{"compound": "otherwise H-passivated Si(001)-2×1 surface with rebonded SB steps", "system": "reaction GeH4(g) → GeH3* + H* (dissociative adsorption) at two neighbouring rebonded atoms at a step's foot (bare Si and bare Si), in-plane supercell area 4.73 nm²", "method": "r2SCAN+rVV10", "transition-state interatomic distance of the Ge–Si bond made in the reaction [Å]": 2.85, "transition-state interatomic distance of the H–Si bond made in the reaction [Å]": 2.24, "d(Ge–H) at the TS (bond cleaved) [Å]": 1.58, "lower bound on the imaginary mode frequency at the first-order saddle point [cm-1]": 56}